a shorted SrRuO3(001)/BaTiO3(001)/SrRuO3(001) MFM stack (tetragonal P4mm ferroelectric, SrO electrode termination) (17 cation planes thick, ending in TiO2, cubic perovskite SrRuO3 strained to fit the film, abrupt single-domain model, with Zr in place of all the outermost cations at its top interface, polarized toward the top interface, at the interface that the polarization points toward) was studied in r2SCAN+rVV10 (remark: not checked against measurements), where its number of contacts per unit area between film Zr and electrode O atoms equals 6.4 per nm², its shortest contact distance between film Zr and electrode O atoms equals 2.02 Å, its avg. contact length, film Zr to electrode O equals 2.02 Å, its number of contacts per unit area between film O and electrode Sr atoms equals 25.4 per nm², its shortest contact distance between film O and electrode Sr atoms equals 3.13 Å and its avg. contact length, film O to electrode Sr equals 3.13 Å.
a shorted capacitor of tetragonal (P4mm) PbZr0.5Ti0.5O3 (001) between SrO-ended SrMoO3(001) electrodes (17 cation planes thick, ending in (Zr,Ti)O2, ordered alloy, cubic perovskite SrMoO3 strained to fit the film, abrupt single-domain model, at the interface that the polarization points away from) was studied in r2SCAN+rVV10 (remark: not checked against measurements), where its number of contacts per unit area between film Zr and electrode O atoms equals 3.1 per nm², its shortest contact distance between film Zr and electrode O atoms equals 2.26 Å, its avg. contact length, film Zr to electrode O equals 2.26 Å, its number of contacts per unit area between film Ti and electrode O atoms equals 3.1 per nm², its shortest contact distance between film Ti and electrode O atoms equals 2.34 Å and its avg. contact length, film Ti to electrode O equals 2.34 Å.